{"compound": "CH3CH2OH* dissociation to CH3CH2O* and H* on Ir(111) with 1.9 preadsorbed methylcyclopentadienyl groups per nm²", "system": "periodic surface cell of 1.61 square nanometres", "method": "r2SCAN+rVV10//rev-vdW-DF2", "remark": "the same calculation in rev-vdW-DF2 missed its lab check on clean surfaces' barriers; any barrier to entering the layer is left out", "apparent activation energy relative to the gas-phase reactant [eV]": -0.12}